Computed values

Crystal & Space group & Theory & Remark & Alloy formation enthalpy from the Pm parent compounds In$_2$GaTe$_2$S$_2$ and Al$_2$GaTe$_2$S$_2$ [meV atom⁻¹] \\
\hline
AlIn3Ga2Te4S4 & Pm & PET-OMat-S (machine-learned potential) & doubtful: the cell and its end members may not have kept one structure & 3.069 \\